When Zn3BeSe4 [P-43m] is calculated with r²SCAN, the D$_{calc}$ is 5.09 g/cm³, the energy above the lowest-energy combination of other phases is 17 meV/atom and the E$_{coh}$ per atom is 3.15 eV atom⁻¹. We ran optB86b-vdW on Pt(SO4)2 [P-3] and found that its D$_{calc}$ is 4.67 g/cm³ and its energy above the lowest-energy combination of other phases is -35 meV/atom. As measured, SnTaS2 (P63/mmc) has a density of 7.31 g/cm³ (density from cell, neutron powder diffraction). We ran GGA-PBEsol on SnTaS$_2$ [P6$_3$/mmc, hexagonal] and found that its D$_{calc}$ is 7.40 g/cm³, its energy above the lowest-energy combination of other phases is -19 meV/atom and its total DOS at the Fermi energy is 0.23 per eV per atom. We ran r²SCAN on TiAl$_3$B$_8$ [P6/mmm, hexagonal] and found that its D$_{calc}$ is 3.52 g/cm³, its energy above the lowest-energy combination of other phases is 37 meV/atom, its E$_{coh}$ per atom is 5.70 eV atom⁻¹ and its total DOS at the Fermi energy is 0.16 per eV per atom. We ran r2SCAN+rVV10 on BeGa2GeP4 [I-42m] and found that its D$_{calc}$ is 3.83 g/cm³, its energy above the lowest-energy combination of other phases is 12 meV/atom and its E$_{coh}$ per atom is 3.94 eV atom⁻¹. We ran r²SCAN on Ag$_2$Zn$_2$ThSiO$_4$(AsO$_4$)$_2$ [C2/c, monoclinic] and found that its D$_{calc}$ is 6.18 g/cm³, its energy above the lowest-energy combination of other phases is 48 meV/atom and its E$_{coh}$ per atom is 4.86 eV atom⁻¹. When Y3Co2B2N3 [I4/mmm] is calculated with r²SCAN, the D$_{calc}$ is 6.25 g/cm³, the energy above the lowest-energy combination of other phases is -3 meV/atom, the E$_{coh}$ per atom is 6.16 eV atom⁻¹ and the total DOS at the Fermi energy is 0.21 per eV per atom. Experimentally, Pt2Si (α, ZrH2 type, I4/mmm) has a density of 15.196 g/cm³ (at 34 at.% Si, X-ray density). We ran r²SCAN on diplatinum silicide (Pt$_2$Si) [P6$_3$/mmc, hexagonal] and found that its D$_{calc}$ is 15.46 g/cm³, its energy above the lowest-energy combination of other phases is 330 meV/atom, its E$_{coh}$ per atom is 5.78 eV atom⁻¹ and its total DOS at the Fermi energy is 0.39 per eV per atom. We ran GGA-PBEsol on SrCaNi2H6 [Fm-3m] and found that its D$_{calc}$ is 4.65 g/cm³, its energy above the lowest-energy combination of other phases is 10 meV/atom and its total DOS at the Fermi energy is 0.19 per eV per atom. When RbCu$_2$I$_3$ [Cmcm, orthorhombic] is calculated with r2SCAN+rVV10, the D$_{calc}$ is 4.97 g/cm³, the energy above the lowest-energy combination of other phases is 12 meV/atom and the E$_{coh}$ per atom is 2.93 eV atom⁻¹. We ran r2SCAN+rVV10 on SnF$_3$ [R$\bar{3}$, rhombohedral] and found that its D$_{calc}$ is 5.64 g/cm³, its energy above the lowest-energy combination of other phases is 38 meV/atom and its E$_{coh}$ per atom is 4.10 eV atom⁻¹. We ran r²SCAN on Y$_2$Pd$_2$O$_5$ [P4$_2$/m, tetragonal] and found that its D$_{calc}$ is 6.96 g/cm³, its energy above the lowest-energy combination of other phases is 5 meV/atom and its E$_{coh}$ per atom is 5.80 eV atom⁻¹. When In$_2$Sn$_2$Bi [Cmcm, orthorhombic] is calculated with r²SCAN, the D$_{calc}$ is 7.73 g/cm³, the energy above the lowest-energy combination of other phases is 153 meV/atom, the E$_{coh}$ per atom is 2.60 eV atom⁻¹ and the total DOS at the Fermi energy is 0.49 per eV per atom. We ran r²SCAN on MgNi$_3$Ge$_2$ [P6mm, hexagonal] and found that its D$_{calc}$ is 6.77 g/cm³, its E$_{coh}$ per atom is 4.18 eV atom⁻¹ and its total DOS at the Fermi energy is 0.552 per eV per atom. When Ca2Nb2O7 (phase not stated) is measured, the density is 4.496 g/cm³ (from XRD lattice parameters). We ran r²SCAN on calcium pyroniobate (Ca$_2$Nb$_2$O$_7$) [Pna2$_1$, orthorhombic] and found that its D$_{calc}$ is 4.39 g/cm³, its energy above the lowest-energy combination of other phases is 40 meV/atom and its E$_{coh}$ per atom is 6.52 eV atom⁻¹. When LuMgScHfO$_6$ [P2$_1$, monoclinic] is calculated with r²SCAN, the D$_{calc}$ is 7.51 g/cm³ and the E$_{coh}$ per atom is 6.94 eV atom⁻¹. We ran r²SCAN on t-lanthanum vanadate and found that its D$_{calc}$ is 4.62 g/cm³, its energy above the lowest-energy combination of other phases is -172 meV/atom and its E$_{coh}$ per atom is 6.61 eV atom⁻¹. When DyPaNi2B8 [Imm2] is calculated with r²SCAN, the D$_{calc}$ is 8.27 g/cm³, the energy above the lowest-energy combination of other phases is 7 meV/atom and the total DOS at the Fermi energy is 0.36 per eV per atom. We ran r²SCAN on AlSi$_2$As [R3m, rhombohedral] and found that its D$_{calc}$ is 3.03 g/cm³, its energy above the lowest-energy combination of other phases is 98 meV/atom and its E$_{coh}$ per atom is 4.16 eV atom⁻¹. We ran r2SCAN+U on Cs$_{12}$Cu$_5$V$_6$O$_{24}$ [C2/m, monoclinic] and found that its D$_{calc}$ is 4.11 g/cm³ and its energy above the lowest-energy combination of other phases is 34 meV/atom. Measurements on VSi2 (C40, P6222) find a density of 4.71 g/cm³ (calculated from X-ray cell). When vanadium disilicide (VSi$_2$) [Ccce, orthorhombic] is calculated with r²SCAN, the D$_{calc}$ is 4.75 g/cm³, the energy above the lowest-energy combination of other phases is 11 meV/atom, the E$_{coh}$ per atom is 5.12 eV atom⁻¹ and the total DOS at the Fermi energy is 0.56 per eV per atom. When LuW$_2$C$_3$ [P6$_3$/mmc, hexagonal] is calculated with r²SCAN, the D$_{calc}$ is 14.17 g/cm³, the energy above the lowest-energy combination of other phases is 77 meV/atom, the E$_{coh}$ per atom is 7.45 eV atom⁻¹ and the total DOS at the Fermi energy is 0.38 per eV per atom. In the lab, CuAl2O4 (spinel, Fd-3m) shows a density of 4.6 g/cm³ (X-ray density). We ran r2SCAN+U on CuAl2O4 [I41/amd] and found that its D$_{calc}$ is 4.61 g/cm³ and its energy above the lowest-energy combination of other phases is 42 meV/atom. We ran r²SCAN on PaPtGa [F$\bar{4}$3m, cubic] and found that its D$_{calc}$ is 12.14 g/cm³, its energy above the lowest-energy combination of other phases is 107 meV/atom, its E$_{coh}$ per atom is 5.78 eV atom⁻¹ and its total DOS at the Fermi energy is 0.27 per eV per atom.